First-principles data

MoTi3Si3Ge (space group Pmm2, orthorhombic) by DFT-r2SCAN -> unit-cell parameter a 3.536 Å, lattice parameter b 4.461 Å, c-axis lattice parameter 7.498 Å, mass density 5.566 g/cc, average nearest-neighbor distance 2.562 Å, shortest Mo nearest-neighbour distance 2.580 Å
wurtzite MgO by DFT-PBEsol -> unit-cell parameter a 3.302 Å, c-axis lattice parameter 5.022 Å, mass density 2.822 g/cc, average nearest-neighbor distance 1.976 Å, shortest Mg nearest-neighbour distance 1.976 Å, longest Mg–X distance (X = first-shell neighbor) 1.994 Å [measured: MgO (periclase, Fm-3m): density = 3.58 g/cm³ (298 K)]